Calculated properties

Task: estimate the r2SCAN result for SnAuBaGe2 [I4mm].
Answer: magnetic moment 0.00 μB/atom

Q: What does r2SCAN give for Pt5Rh2B [P3m1]?
A: The magnetic moment is 0.00 μB/atom.